Simulation summary

Crystal & Symmetry & Functional & Result \\
\hline
MgCoMn3O8 & C2/m & r2SCAN+U shifted to the HSE06 gap & refractive index at 589 nm nearly normal to the ab plane 2.05; index of refraction at 589 nm along a principal axis tilted 6° from a 2.41 \\
Zr$_3$AuC$_2$ & P6$_3$/mmc & r2SCAN meta-GGA & ε$_1$ at 633 nm 2.3; imaginary part of the dielectric constant at a wavelength of 633 nm 16 \\
Ca$_4$Mg$_3$Cu & P4/mmm & r2SCAN meta-GGA & ⟨V$_{Bader}$⟩(Ca) 17.5 Å³; ⟨V$_{Bader}$⟩(Mg) 41.8 Å³; ⟨V$_{Bader}$⟩(Cu) 35.1 Å³ \\
Li$_3$Sr$_2$HgSb$_4$ & P-4m2 & r2SCAN+rVV10 & avg. Im ε$_{inter}$ for λ from 800 to 2500 nm 4.2 \\
Ba$_2$PbTe$_3$ & Immm & r2SCAN+rVV10 & hole eff. mass (b direction) 0.50 m₀; a-axis hole effective mass 1.3 m₀; effective mass of holes in the c direction 1.4 m₀ \\
Zr$_2$NbMoC$_4$ & R3m & r2SCAN meta-GGA & ⟨V$_{Bader}$⟩(Zr) 11.1 Å³; ⟨V$_{Bader}$⟩(Nb) 11.0 Å³; ⟨V$_{Bader}$⟩(Mo) 11.6 Å³; ⟨V$_{Bader}$⟩(C) 12.5 Å³ \\
Mg$_5$Au$_2$Zn & Pbam & r2SCAN meta-GGA & n(Au 5d) per atom summed over filled states 9.8; centroid of the occupied Au 5d PDOS (E$_F$ = 0) -5.09 eV; n(Zn 3d) per atom summed over filled states 10; centroid of the occupied Zn 3d PDOS (E$_F$ = 0) -7.70 eV \\
FeC$_6$N$_6$H$_4$ & P2$_1$/c & r2SCAN+rVV10 & main component V$_{zz}$ of the EFG tensor at Fe -1.15 ×10²¹ V/m²; EFG asymmetry parameter η at the Fe site 0.99 \\